First-principles data

crystal & space group & case & method & total magnetic moment per atom [Bohr magnetons per atom] \\
\hline
cubic perovskite potassium trifluoronickelate & Pm-3m & +1.2% strain applied along the [110] axis & PBE+U & 0.0 \\